First-principles data

rutile TiO2 with 2 Al_Ti and 1 V_O per 16-f.u. cell, lowest-energy config. found, fully strained (101) epi film on SnO2, SG P1, ideal rutile a, b, c axes
functional: PBEsol
remark: not checked against measurements; the rutile cell can't hold a distortion that may lower it; for one orientation of the dopants; undoped rutile TiO2 comes out much too soft; includes local shifts around the defects
mean polar off-centring of titanium along the a axis: 0.040 angstrom
b component of the average Ti polar displacement: 0.037 angstrom
average c-axis polar displacement of titanium atoms: 0.073 angstrom

rutile-structured TiO2 with 4 yttrium substituted for titanium and 2 missing oxygen atoms per 8 formula units, stress-free P1 cell, most stable atomic arrangement found, axes from the ideal rutile unit cell (a ≤ b)
functional: PBEsol
remark: not checked against measurements; the rutile cell is probably only metastable; undoped rutile TiO2 comes out much too soft; includes local shifts around the defects
mean polar off-centring of titanium along the a axis: 0.115 angstrom
b component of the average Ti polar displacement: 0.268 angstrom
average c-axis polar displacement of titanium atoms: 0.035 angstrom
ionic polarization calculated from formal charges: 29.9 μC/cm²

perovskite SrTiO3 with 1 Ba for Sr in 4 formula units, (001) film at -1% biaxial strain, space group Cmm2, pseudocubic axes a ≤ b
functional: LDA
remark: not checked against measurements; for one orientation of the dopants; omits the quantum motion that keeps real SrTiO3 non-polar; includes local shifts around the defects
mean polar off-centring of titanium along the a axis: 0.000 angstrom
b component of the average Ti polar displacement: 0.000 angstrom
average c-axis polar displacement of titanium atoms: 0.084 angstrom

rutile-structured TiO2 with 2 lead substituted for titanium and 2 missing oxygen atoms per 8 formula units, lowest-energy configuration found, relaxed to zero stress, space group Cm, parent rutile axes with a ≤ b
functional: LDA
remark: not checked against measurements; the rutile cell is probably only metastable; the rutile cell is partly reconstructed; undoped rutile TiO2 comes out much too soft; includes local shifts around the defects
mean polar off-centring of titanium along the a axis: 0.010 angstrom
b component of the average Ti polar displacement: 0.010 angstrom
average c-axis polar displacement of titanium atoms: 0.103 angstrom

rutile TiO2 supercell (8 formula units) containing 2 interstitial H plus 1 Ba substituting for Ti, lowest-energy configuration found, relaxed to zero stress, space group Cm, parent rutile axes with a ≤ b
functional: PBEsol
remark: not checked against measurements; the rutile cell is partly reconstructed; undoped rutile TiO2 comes out much too soft; includes local shifts around the defects
mean polar off-centring of titanium along the a axis: 0.012 angstrom
b component of the average Ti polar displacement: 0.022 angstrom
average c-axis polar displacement of titanium atoms: 0.000 angstrom
ionic polarization calculated from formal charges: 5.4 μC/cm²

rutile TiO2 with 1 Zn for Ti and 2 Ta for Ti in 8 formula units, lowest arrangement found, stress-free, space group Imm2, the ideal rutile cell's axes a ≤ b
functional: r2SCAN+rVV10
remark: not checked against measurements; functionals disagree on whether it's polar; undoped rutile TiO2 comes out much too soft; includes local shifts around the defects
mean polar off-centring of titanium along the a axis: 0.019 angstrom
b component of the average Ti polar displacement: 0.019 angstrom
average c-axis polar displacement of titanium atoms: 0.000 angstrom

rutile TiO2 with 2 Al_Ti and 1 V_O per 16-f.u. cell, lowest arrangement found, (110) film at -1% biaxial strain, space group Fmm2, the ideal rutile cell's axes a ≤ b
functional: PBEsol
remark: not checked against measurements; the rutile cell can't hold a distortion that may lower it; functionals disagree on how polar it is; for one orientation of the dopants; undoped rutile TiO2 comes out much too soft; includes local shifts around the defects
mean polar off-centring of titanium along the a axis: 0.016 angstrom
b component of the average Ti polar displacement: 0.016 angstrom
average c-axis polar displacement of titanium atoms: 0.000 angstrom

Zr-alloyed SrTiO3 perovskite with 1 Zr on the Ti sublattice per 4 formula units, (001) layer biaxially strained by -2%, P4 space group, pseudocubic a axis no longer than b
functional: r2SCAN+rVV10
remark: not checked against measurements; for one orientation of the dopants; omits the quantum motion that keeps real SrTiO3 non-polar; includes local shifts around the defects
mean polar off-centring of titanium along the a axis: 0.000 angstrom
b component of the average Ti polar displacement: 0.000 angstrom
average c-axis polar displacement of titanium atoms: 0.106 angstrom